DFT results

Crystal & Space group & System & Method & Remark & Result \\
\hline
PtScMg & P31m, #157 & Ag_Mg, 1 of 9 replaced & r²SCAN+SOC & - & density of states within about 0.4 eV of the Fermi level 0.671 states/eV per atom \\
MgNi2In4 & R-3m & (10-11) surface, 3.7 Å film & HSE06 & doubtful: it includes the strain energy of another functional's geometry & surface energy 0.82 J/m2 \\
Rh7V3 & C2/m, #12 & - & SevenNet-l3i5 (machine-learned potential) & doubtful: it relaxed to a cell whose proportions differ from the given one's by over 8% & bulk modulus 225 GPa \\
B2 AlCo & Pm-3m, #221 & Zr_Al, 1 of 16 replaced & SOGGA11 & - & density of states within about 0.4 eV of the Fermi level 0.606 states/eV per atom \\
PbTa2K3O9 & P-3m1, #164 & V_K⁰ (site 1 of 2), 30-atom supercell & HISS & - & density of states within about 0.4 eV of the Fermi level 0.452 states/eV per atom \\
Al2Ga3InSb6 & C2, #5 & Sb_Ga⁰ (site 1 of 3), supercell size: 36 atoms, reference: pure elements & HSE06 & doubtful: it includes the strain energy of another functional's geometry & formation energy 2.05 eV \\
Rh2Co3Cr2V & C2/m, #12 & - & PBEsol & - & net magnetic moment 0.12 μB/atom \\
CrTa2Se6 & C2/m, #12 & - & rVV10 & - & lattice constant a 16.26 Å; lattice constant b 3.566 Å; lattice constant c 7.580 Å; density 7.074 g/cm³; mean distance to the nearest neighbour 2.557 Å; β of the conventional cell 108.5 ° \\